Computed values

Q: What does HISS give for the sulfur–vacancy complex (S_O–V_O) in baddeleyite-type hafnium oxide (at O sites with 3 Hf neighbors (average 2.08 Å) and 3 Hf neighbors (average 2.08 Å), spin moment 1 μB in the -1 charge state and 0 μB in the -2 charge state) (remark: it has rearranged away from the named sites; one charge is never the lowest (negative U); the host also self-traps holes; such values missed their lab check)?
A: The vertical emission energy if radiative (hole capture at charge -2) is 5.32 eV.

Task: estimate the HISS result for the gallium–vacancy complex (Ga_Al–V_Al) in AlN (aluminum nitride) (net magnetization 3 μB (q = 0), 2 μB (q = -1)) (remark: such values missed their lab check).
Answer: vertical emission energy if radiative (electron capture at charge 0) 3.36 eV, vertical photoionization energy (electron release from charge -1) 5.01 eV, vertical emission energy if radiative (hole capture at charge -1) 1.61 eV and vertical photoionization energy (hole release from charge 0) 3.26 eV

Task: estimate the r2SCAN meta-GGA result for C on Si's site next to Ti on Si's site in β-Si3N4 (P63/m) (net spin 1 μB at charge -1 and 0 μB at charge -2, in a metastable form at charge -1) (remark: the spin is unsure; such energies were too low in their lab check).
Answer: vertical emission energy if radiative (electron capture at charge -1) 0.85 eV, vertical photoionization energy (electron release from charge -2) 3.49 eV, vertical emission energy if radiative (hole capture at charge -2) 1.49 eV and vertical photoionization energy (hole release from charge -1) 4.13 eV